| Compound | Space group | Case | Functional | Remark | E<sub>vac</sub> − E<sub>VBM</sub> [eV] | measured |
|---|---|---|---|---|---|---|
| tetragonal trilithium niobate (Li<sub>3</sub>NbO<sub>4</sub>) | I4/mmm, tetragonal | (100)-oriented surface, 10.2 Å thick | HSE06 | - | 7.20 | - |
| trigonal Cd1 Hg1 S1 Se1 | P3m1, trigonal | (11-20)-oriented surface, 8.5 Å thick | HSE06 | - | 6.27 | - |
| rhombohedral Cd3 Hg2 S2 Te3 | R3m, rhombohedral | (11-20)-oriented surface, 6.6 Å thick | mBEEF | - | 5.66 | - |
| orthorhombic Se1 Si2 | Cmcm, orthorhombic | ultrathin sheet, layer count 1 | r²SCAN+rVV10 | - | 4.91 | - |
| rhombohedral Ca1 Sb1 | R3m, rhombohedral | (11-20)-oriented surface, 7.2 Å thick | r2SCAN | - | 3.87 | - |
| Y4N2S2Se | C2/m | (010) surface, 5.7 Å film | HISS | - | 4.84 | - |
| copper indium disulfide (CuInS<sub>2</sub>) | - | (010) slab, ~8 Å thick, indexed on the ordered crystal's axes, outermost S replaced by O | HSE06 | - | 5.44 | - |
| orthorhombic zinc germanium dinitride | Pna2<sub>1</sub>, orthorhombic | (010)-oriented surface, 12.8 Å thick | PBEsol | - | 6.07 | - |
| orthorhombic Mg1 O4 Zn3 | Cmcm, orthorhombic | (110)-oriented surface, 11.0 Å thick | HSE12s | - | 6.65 | - |
| Sr2ZnPAs | Cmc21 | (110) surface, 8.2 Å film | r²SCAN+D3(BJ)-ATM | - | 3.03 | - |
| KNaCu2Te2 | P-3m1 | (11-20) surface, 4.4 Å film | LDA | - | 4.27 | - |
| low-cristobalite beryllium difluoride | - | (001)-oriented surface, 6.6 Å thick | r2SCAN | - | 9.82 | - |
| trigonal Pd1 S1 Se1 | P3m1, trigonal | ultrathin sheet, layer count 1 | r²SCAN+D3(BJ) | doubtful | 5.72 | - |
| monoclinic bismuth oxyselenide (Bi<sub>2</sub>O<sub>2</sub>Se) | C2/c, monoclinic | (100)-oriented surface, 12.4 Å thick | PBEsol | - | 4.39 | Bi2O2Se (I4/mmm): ionisation energy = 5.1 eV (n-type, valence band level) |
| LuSeO3F | P21/m | (100) surface, 8.5 Å film | TM | - | 7.39 | - |
| Br1 H3 O1 | - | neutral V<sub>Br</sub> in a sheet, periodic cell with 35 atoms | r2SCAN | doubtful | 4.59 | - |
| HfTiS2Se2 | Pm | sheet, 2 layers | r²SCAN+rVV10 | - | 5.87 | - |
| trigonal Cd3 Mg1 Se3 Te1 | P3m1, trigonal | (11-20)-oriented surface, 6.5 Å thick | PBEsol | - | 5.70 | - |
| orthorhombic In1 Lu1 O3 | Pnma, orthorhombic | (100)-oriented surface, 11.4 Å thick | PBEsol | - | 5.85 | - |
| trigonal C1 F2 N2 Sr2 | P-3m1, trigonal | (10-11)-oriented surface, 9.6 Å thick | LDA | - | 4.99 | - |
| trigonal La2 P1 Pt2 Sb1 | P3m1, trigonal | (11-20)-oriented surface, 6.6 Å thick | HSE06 | doubtful: this k-mesh is coarse for a metal | 3.91 | - |
| tetragonal Br2 Cl2 Cs2 Pb1 | I4/mmm, tetragonal | (100)-oriented surface, 14.0 Å thick | HSE06 | - | 5.79 | - |
| monoclinic Al1 As1 Ga4 Sb4 | Cm, monoclinic | (010)-oriented surface, 8.5 Å thick | HSE06 | - | 5.06 | - |
| tetragonal Pb1 Se2 Sn1 | P4/nmm, tetragonal | (001)-oriented surface, 12.1 Å thick | HSE03 | - | 3.97 | - |
| tetragonal Ca1 Mn1 P2 Rh1 | I-4m2, tetragonal | (100)-oriented surface, 3.9 Å thick | MS-B86bl | - | 3.16 | - |
| orthorhombic Be1 Cd1 Se2 | Pmn2<sub>1</sub>, orthorhombic | (100)-oriented surface, 5.8 Å thick | mTASK | - | 6.12 | - |
| orthorhombic In1 La1 Po2 | Amm2, orthorhombic | (010)-oriented surface, 8.9 Å thick | r2SCAN | - | 4.57 | - |
| tetragonal Br6 Cs2 Hg1 Pt1 | I4/mmm, tetragonal | (100)-oriented surface, 7.8 Å thick | HSE12 | - | 6.79 | - |
| orthorhombic As3 Ga1 In2 | Cmc2<sub>1</sub>, orthorhombic | (100)-oriented surface, 8.2 Å thick | r²SCAN+D3(BJ) | - | 5.28 | - |
| orthorhombic Pb4 S3 Se1 | Pmmn, orthorhombic | (100)-oriented surface, 8.4 Å thick | HSE06 | - | 4.93 | - |
| wurtzite AlP | P63mc | (11-20) surface, 3.9 Å film | LDA | - | 6.13 | - |
| monoclinic Al1 In1 Te3 | Cc, monoclinic | (010)-oriented surface, 12.9 Å thick | PBEsol+D3(BJ) | - | 4.85 | - |